DFT results

| Crystal | Space group | System | Theory | Remark | Result |
|---|---|---|---|---|---|
| PtTe | R-3m | dilute Al solute | r²SCAN+rVV10 | it replaces Te | ΔH_sol at saturation 1.94 eV; change in volume on solute incorporation 0.1 Å³ per solute atom |
| LiYbSb | Pnma | dilute Ta solute | r²SCAN | it replaces Yb | ΔH_sol at saturation 2.53 eV; change in volume on solute incorporation -16.6 Å³ per solute atom; impurity moment μ_imp 1.7 μ_B |